Task: estimate the r2SCAN+rVV10 result for As1 Ba1 In1 O1 (No. 26).
Answer: mean Ba Bader volume 29.5 Å3, mean In Bader volume 21.2 Å3, mean As Bader volume 42.6 Å3 and mean O Bader volume 17.2 Å3

Q: What does r²SCAN give for Pr1 Pt1 Sn1 (No. 189)?
A: The mean Pr Bader volume is 20.1 Å3, the mean Pt Bader volume is 26.7 Å3 and the mean Sn Bader volume is 23.3 Å3.

Q: What does r²SCAN give for B1 Co4 Sm1 (No. 191)?
A: The mean Sm Bader volume is 16.4 Å3, the mean Co Bader volume is 12.6 Å3 and the mean B Bader volume is 8.4 Å3.

Q: What does r2SCAN+rVV10 give for Br8 Rb1 Tl3 (No. 12)?
A: The mean Rb Bader volume is 30.0 Å3, the mean Tl Bader volume is 27.1 Å3 and the mean Br Bader volume is 39.9 Å3.

Q: What does r²SCAN give for La1 Mn1 Si2 (No. 11)?
A: The mean La Bader volume is 22.0 Å3, the mean Mn Bader volume is 14.2 Å3 and the mean Si Bader volume is 21.0 Å3.

Task: estimate the r²SCAN result for Ca2Au3Ga (Cm).
Answer: mean Ca Bader volume 13.8 Å3, mean Au Bader volume 28.1 Å3 and mean Ga Bader volume 18.5 Å3

Q: What does r²SCAN give for FeRh5Pt6 (Immm)?
A: The mean Fe Bader volume is 9.5 Å3, the mean Rh Bader volume is 13.7 Å3 and the mean Pt Bader volume is 15.9 Å3.

Task: estimate the r²SCAN result for Mn1 Sn8 Y4 (No. 25).
Answer: mean Y Bader volume 17.6 Å3, mean Mn Bader volume 16.8 Å3 and mean Sn Bader volume 30.9 Å3

Q: What does r²SCAN give for Ir1 Mg2 Pt1 (No. 123)?
A: The mean Mg Bader volume is 4.9 Å3, the mean Ir Bader volume is 25.5 Å3 and the mean Pt Bader volume is 24.8 Å3.

Task: estimate the r²SCAN result for Ag1 Au2 Sr5 (No. 140).
Answer: mean Sr Bader volume 25.3 Å3, mean Ag Bader volume 58.6 Å3 and mean Au Bader volume 43.0 Å3

Task: estimate the r²SCAN result for Nd1 Pd1 Sn1 (No. 62).
Answer: mean Nd Bader volume 20.9 Å3, mean Pd Bader volume 24.1 Å3 and mean Sn Bader volume 25.6 Å3

Task: estimate the r²SCAN result for Mg1 Sc3 Zn2 (No. 123).
Answer: mean Sc Bader volume 14.0 Å3, mean Mg Bader volume 23.2 Å3 and mean Zn Bader volume 27.7 Å3

Task: estimate the r2SCAN+U result for Mn2 O6 Sr1 Y1 (No. 31).
Answer: mean Sr Bader volume 14.5 Å3, mean Y Bader volume 12.4 Å3, mean Mn Bader volume 7.1 Å3 and mean O Bader volume 11.8 Å3

Q: What does r2SCAN+rVV10 give for Cs4K2BiAs (P-6m2)?
A: The mean Cs Bader volume is 44.9 Å3, the mean K Bader volume is 27.4 Å3, the mean Bi Bader volume is 73.5 Å3 and the mean As Bader volume is 63.4 Å3.

Q: What does r²SCAN give for Mg1 Nb1 O6 Ta1 (No. 18)?
A: The mean Mg Bader volume is 4.7 Å3, the mean Ta Bader volume is 9.2 Å3, the mean Nb Bader volume is 9.2 Å3 and the mean O Bader volume is 13.2 Å3.

Q: What does r²SCAN give for Ag1 In1 Sn2 Sr1 (No. 119)?
A: The mean Sr Bader volume is 22.3 Å3, the mean Ag Bader volume is 25.6 Å3, the mean In Bader volume is 26.9 Å3 and the mean Sn Bader volume is 32.8 Å3.

Task: estimate the r2SCAN+U result for Cl6 Li3 V1 (No. 5).
Answer: mean Li Bader volume 3.6 Å3, mean V Bader volume 9.3 Å3 and mean Cl Bader volume 29.9 Å3

Task: estimate the r2SCAN+rVV10 result for Na3 Pa1 Sc2 Te6 (No. 12).
Answer: mean Na Bader volume 9.9 Å3, mean Sc Bader volume 12.4 Å3, mean Pa Bader volume 23.5 Å3 and mean Te Bader volume 46.2 Å3

Q: What does r²SCAN give for InTiNbO6 (P-31c)?
A: The mean In Bader volume is 11.8 Å3, the mean Ti Bader volume is 6.8 Å3, the mean Nb Bader volume is 8.8 Å3 and the mean O Bader volume is 12.9 Å3.

Q: What does r2SCAN+rVV10 give for MgIn2I6 (R3)?
A: The mean Mg Bader volume is 6.6 Å3, the mean In Bader volume is 24.4 Å3 and the mean I Bader volume is 49.8 Å3.

Task: estimate the r2SCAN+rVV10 result for Au1 In2 Te1 (No. 31).
Answer: mean Au Bader volume 26.5 Å3, mean In Bader volume 22.9 Å3 and mean Te Bader volume 36.4 Å3

Task: estimate the r2SCAN+rVV10 result for Rb2GdYTe4 (P-3m1).
Answer: mean Rb Bader volume 29.5 Å3, mean Gd Bader volume 19.0 Å3, mean Y Bader volume 16.7 Å3 and mean Te Bader volume 49.9 Å3

Q: What does r2SCAN+rVV10 give for CsPaH2Br8 (P-1)?
A: The mean Cs Bader volume is 39.2 Å3, the mean Pa Bader volume is 18.8 Å3, the mean H Bader volume is 5.4 Å3 and the mean Br Bader volume is 38.2 Å3.

Task: estimate the r²SCAN result for B1 O8 Pb4 V1 (No. 14).
Answer: mean Pb Bader volume 22.8 Å3, mean V Bader volume 7.5 Å3, mean B Bader volume 1.7 Å3 and mean O Bader volume 15.3 Å3

Task: estimate the r2SCAN+rVV10 result for C28H24N2S2 (P-1).
Answer: mean C Bader volume 10.6 Å3, mean H Bader volume 6.8 Å3, mean N Bader volume 16.1 Å3 and mean S Bader volume 26.2 Å3

Task: estimate the r2SCAN+rVV10 result for Bi1 Ga1 S6 V2 (No. 11).
Answer: mean Bi Bader volume 21.6 Å3, mean Ga Bader volume 12.4 Å3, mean V Bader volume 9.8 Å3 and mean S Bader volume 25.0 Å3

Q: What does r²SCAN give for Ta2NiPd9 (P4/mmm)?
A: The mean Ta Bader volume is 12.8 Å3, the mean Ni Bader volume is 12.0 Å3 and the mean Pd Bader volume is 15.7 Å3.

Task: estimate the r²SCAN result for Ca3 O6 Sb1 (No. 148).
Answer: mean Ca Bader volume 12.2 Å3, mean Sb Bader volume 8.9 Å3 and mean O Bader volume 16.4 Å3

Q: What does r²SCAN give for Ag3 In1 Mg2 (No. 65)?
A: The mean Mg Bader volume is 6.2 Å3, the mean Ag Bader volume is 25.9 Å3 and the mean In Bader volume is 21.2 Å3.

Task: estimate the r²SCAN result for B4 Mg1 Mn1 (No. 65).
Answer: mean Mg Bader volume 5.0 Å3, mean Mn Bader volume 9.2 Å3 and mean B Bader volume 9.5 Å3

Q: What does r²SCAN give for As4 Cu3 Pd1 Sr2 (No. 115)?
A: The mean Sr Bader volume is 17.9 Å3, the mean Pd Bader volume is 19.7 Å3, the mean Cu Bader volume is 14.4 Å3 and the mean As Bader volume is 22.6 Å3.

Task: estimate the r²SCAN result for HfNb (P4/nmm).
Answer: mean Hf Bader volume 20.1 Å3 and mean Nb Bader volume 20.1 Å3